First-principles data

## regular Si–N bond near the nitrided SiO2/Si(110) interface, 0.2 Å into the amorphous SiO2 from interface 1, total charge 0, reaction: Si-N + H2 → Si-H + H-N
RPBE results
remark: one path at one site in one model; may include a change elsewhere in the stack; not checked against measurements
energy of the initial state relative to the neutral site alone and H2 in the gas: 1.44 eV
energy of the transition state relative to the neutral site alone and H2 in the gas: 2.44 eV
energy of the final state relative to the neutral site alone and H2 in the gas: 0.70 eV

## V_O near the nitrided SiO2/polar-face 4H-SiC interface, 0.6 Å into the amorphous SiO2 from interface 2, the C face, (000-1), of 4H-SiC against nitrided SiO2, total charge 0, reaction: Si-C + H2 → Si-H + H-C
RPBE results
remark: one path at one site in one model; may include a change elsewhere in the stack; the reactants have a lower arrangement; not checked against measurements
energy of the initial state relative to the neutral site alone and H2 in the gas: 0.83 eV

## V_O near the a-HfO2/a-SiO2 interface, model 2, 5.3 Å into the amorphous SiO2 from interface 1, total charge 0, reaction: Si-Si + H2 → Si-H + H-Si
RPBE results
remark: one path at one site in one model; not checked against measurements
energy of the initial state relative to the neutral site alone and H2 in the gas: 0.30 eV
energy of the transition state relative to the neutral site alone and H2 in the gas: 2.09 eV
energy of the final state relative to the neutral site alone and H2 in the gas: -0.53 eV